Calculations on the metal atom (of those within 4 Å) whose 1s level changes most at interstitial H (charge +1) in low-density a-InGaZnO₄ model with ρ = 4.75 g·cm⁻³ with r2SCAN (remark: such values missed their lab check, which had only other elements; a learned potential made the glass; some sites include a lasting rearrangement of the glass) yield a size of the quadrupole coupling C_Q of ¹¹⁵In (mean over 11 sites where that is In) of 274 MHz, a size of the quadrupole coupling C_Q of ¹¹⁵In (lowest of 11 sites where that is In) of 174 MHz, a size of the quadrupole coupling C_Q of ¹¹⁵In (highest of 11 sites where that is In) of 362 MHz, a scatter (1σ) of the size of the quadrupole coupling C_Q of ¹¹⁵In (over 11 sites where that is In) of 60 MHz, a size of the quadrupole coupling C_Q of ¹¹⁵In (mean over the 7 sites where it's bonded to 5 O) of 285 MHz and a size of the quadrupole coupling C_Q of ¹¹⁵In (mean over the 3 sites where it's bonded to 6 O) of 236 MHz.
Calculations on the Y adatom defect in free-standing monolayer WS₂ (2H phase) with r2SCAN+rVV10 + SOC (remark: such values missed their lab check) yield a transition level above valence band (+2/+1) of -0.05 eV, a transition level below conduction band (+2/+1) of 1.77 eV and a transition level relative to the vacuum level (+2/+1) of -5.78 eV.
With transition-state theory with Eckart tunneling on ωB97M-V//ωB97X-D3(BJ), we obtain for the gas-phase insertion Pt(CH3)2(cod) + SiF2 → Pt(SiF2CH3)(CH3)(cod) (cod: 1,5-cyclooctadiene) (remark: this method missed its lab check on rates; overstated, as the saddle lies below the reactants; may be far slower at low pressure) a log10 of the rate constant in cm³ molecule⁻¹ s⁻¹ (100 °C, high-pressure limit) of -12.5, a log10 of the rate constant in cm³ molecule⁻¹ s⁻¹ (200 °C, high-pressure limit) of -13.2, a log10 of the rate constant in cm³ molecule⁻¹ s⁻¹ (300 °C, high-pressure limit) of -13.5 and a log10 of the rate constant in cm³ molecule⁻¹ s⁻¹ (400 °C, high-pressure limit) of -13.8.
Calculations on gaseous RuF2Cl2 (name: dichlorodifluororuthenium) with ωB97M-V without VV10//ωB97X-D3(BJ) (remark: not checked against measurements; a ground state's spin is unsure) yield a mean static electronic polarizability of 10.3 Å³.